Within r²SCAN+D3(BJ), KNa2SbO4 [#121] (lattice fixed to that of RbNa2SbO4) is found to have a lowest optical phonon at the zone centre (negative if imaginary) of 106.2 cm⁻¹, a mean electronic relative permittivity of 2.665, a long-wavelength refractive index (mean over directions) of 1.633 and a birefringence (extraordinary less ordinary index) of 0.013. Within r²SCAN+SOC, SrPdAuSi2 [#119] (+1.2% [110] uniaxial strain) is found to have a calculated band gap of 0.00 eV.